Simulation summary

Within PBEsol, the (10-10) surface of Ir2B3 (space group P63/mmc) (5.4 Å film) is found to have a density of states within about 0.2 eV of the Fermi level of 0.174 states/eV per atom. Within HSE06, the (100) face of ScRhPtIn intermetallic (space group I-4m2) (thickness t = 6.4 Å) is found to have a density of states within about 0.2 eV of the Fermi level of 0.378 states/eV per atom. Within r2SCAN+rVV10, a freestanding sheet of zirconium rhenium sulfide (ZrReS4) (space group C2/m) (layer count 3) is found to have a density of states within about 0.2 eV of the Fermi level of 0.356 states/eV per atom. The (001) surface of In2Al (space group C2/c) (13.3 Å film) was studied in MGGAC, where its density of states within about 0.2 eV of the Fermi level equals 0.411 states/eV per atom. Within HSE06, the (10-10) face of Sc4Au3Sn intermetallic (space group R-3m) (thickness t = 6.9 Å) is found to have a density of states within about 0.2 eV of the Fermi level of 0.510 states/eV per atom. Within r2SCAN, the (001) surface of SrZnGa2 (space group Cmcm) (13.4 Å film) is found to have a density of states within about 0.2 eV of the Fermi level of 0.436 states/eV per atom. The (010) face of RuNi4 intermetallic (space group Immm) (thickness t = 7.1 Å) was studied in BEEF-vdW, where its density of states within about 0.2 eV of the Fermi level equals 1.878 states/eV per atom. Within PBEsol, a (10-10) thin film of RuCoCu intermetallic (t ≈ 9 Å, outermost Cu atoms replaced with Ni) is found to have a density of states within about 0.2 eV of the Fermi level of 1.339 states/eV per atom, a spin polarisation near the Fermi level of -2.43 % and a largest spin moment on one atom of 1.708 μB. Within MS-PBEl, zirconium cobalt silicide (Zr2CoSi) (space group Pmc21) is found to have a density of states within about 0.2 eV of the Fermi level of 0.948 states/eV per atom. The (0001) face of Ru3Co2Ni2 intermetallic (space group R-3m) (thickness t = 14.3 Å) was studied in BEEF-vdW, where its density of states within about 0.2 eV of the Fermi level equals 1.590 states/eV per atom, its spin polarisation near the Fermi level equals -3.03 % and its largest spin moment on one atom equals 1.351 μB. Within r2SCAN, yttrium manganese iron germanide (YMnFeGe2) (space group I-4m2) is found to have a density of states within about 0.2 eV of the Fermi level of 0.550 states/eV per atom, a spin polarisation near the Fermi level of -32.87 % and a largest spin moment on one atom of 3.516 μB. Within PBEsol, the (110) face of FeRh5Ga4 intermetallic (space group P4/mmm) (thickness t = 4.2 Å) is found to have a density of states within about 0.2 eV of the Fermi level of 0.728 states/eV per atom and a largest spin moment on one atom of 3.195 μB. niobium molybdenum silicide (NbMoSi) (space group P-62m) was studied in TASK, where its density of states within about 0.2 eV of the Fermi level equals 0.347 states/eV per atom. Within SG4, the (10-10) surface of MgLaCu2Ga2 (space group P-3m1) (11.0 Å film) is found to have a density of states within about 0.2 eV of the Fermi level of 0.645 states/eV per atom. The (100) face of MgCu5 intermetallic (space group C2/m) (thickness t = 11.6 Å) was studied in r2SCAN, where its density of states within about 0.2 eV of the Fermi level equals 0.344 states/eV per atom. Within r2SCAN, the (11-20) face of Co3Cu4 intermetallic (space group R3m) (thickness t = 3.7 Å) is found to have a density of states within about 0.2 eV of the Fermi level of 0.462 states/eV per atom and a largest spin moment on one atom of 2.088 μB. Within HSE06, the (10-10) face of YSc3Ni4 intermetallic (space group R-3m) (thickness t = 3.8 Å) is found to have a density of states within about 0.2 eV of the Fermi level of 0.557 states/eV per atom. The (100) face of Y3Pd2 intermetallic (space group P4/mbm) (thickness t = 15.4 Å) was studied in PBEsol, where its density of states within about 0.2 eV of the Fermi level equals 0.977 states/eV per atom. USiSe (space group I4/mmm) was studied in HSE06, where its density of states within about 0.2 eV of the Fermi level equals 0.190 states/eV per atom, its spin polarisation near the Fermi level equals 22.97 % and its largest spin moment on one atom equals 1.868 μB. A (001) thin film of Pt3AgCu8 intermetallic (~13 Å thick ({111} of the parent cubic lattice), outermost Cu replaced by Ni) was studied in PBEsol (remark: doubtful: the cells may differ in a second way, such as a distortion that only some of them made, so their differences needn't come from the stated change), where its density of states within about 0.2 eV of the Fermi level equals 0.677 states/eV per atom. Within AM05, a (10-10) film of La3Pd6Zn2Al (about 10 Å thick (on the ordered crystal's own axes), with Y for the outermost La) (remark: doubtful: the cells may differ in a second way, such as a distortion that only some of them made, so their differences needn't come from the stated change) is found to have a density of states within about 0.2 eV of the Fermi level of 0.463 states/eV per atom. A (10-10) thin film of Mg3RhCu2In3 intermetallic (~13 Å thick, indexed on the ordered crystal's axes, outermost In replaced by Hg) was studied in r2SCAN, where its density of states within about 0.2 eV of the Fermi level equals 0.403 states/eV per atom. Within HSE06, the (110) face of RuCoGa2 intermetallic (space group Fm-3m) (thickness t = 6.2 Å) is found to have a density of states within about 0.2 eV of the Fermi level of 0.291 states/eV per atom, a spin polarisation near the Fermi level of 5.53 % and a largest spin moment on one atom of 1.800 μB. W8Mo intermetallic (space group I4/mmm) was studied in PBEsol, where its density of states within about 0.2 eV of the Fermi level equals 0.474 states/eV per atom, its shear modulus (Hill average) equals 152.0 GPa, its Young's modulus (Hill average) equals 393.4 GPa, its elastic constant C11 equals 545.2 GPa, its elastic constant C12 equals 205.0 GPa and its elastic constant C13 equals 208.3 GPa. The (0001) surface of Mg3Zr2 (space group R-3m) (12.9 Å film) was studied in HSE06, where its density of states within about 0.2 eV of the Fermi level equals 1.160 states/eV per atom. Within PBEsol, the (100) face of titanium molybdenum nitride (Ti4MoN4) (space group I4/m) (thickness t = 6.6 Å) is found to have a density of states within about 0.2 eV of the Fermi level of 0.629 states/eV per atom. The (10-10) surface of Hf2Ni4ZnIn (space group P-3m1) (7.2 Å film) was studied in PBEsol, where its density of states within about 0.2 eV of the Fermi level equals 0.594 states/eV per atom. The (11-20) face of hafnium zinc indium carbide (Hf4ZnInC2) (space group P-6m2) (thickness t = 6.5 Å) was studied in HSE06, where its density of states within about 0.2 eV of the Fermi level equals 0.511 states/eV per atom. Within r2SCAN, the (10-10) face of Ca3Mg3In2 intermetallic (space group P-62m) (thickness t = 6.9 Å) (remark: doubtful) is found to have a density of states within about 0.2 eV of the Fermi level of 0.729 states/eV per atom. Within r2SCAN, TaNbIn (space group I4mm) is found to have a density of states within about 0.2 eV of the Fermi level of 0.675 states/eV per atom and a mean Fermi velocity of 4.039 10⁵ m/s. Within PBEsol, uranium iron silicide (UFe2Si2) (space group I4/mmm) is found to have a density of states within about 0.2 eV of the Fermi level of 0.801 states/eV per atom, a spin polarisation near the Fermi level of -9.49 % and a largest spin moment on one atom of 0.413 μB. Within LDA, Au2Cu2Sn intermetallic (space group P4/mbm) is found to have a density of states within about 0.2 eV of the Fermi level of 0.249 states/eV per atom.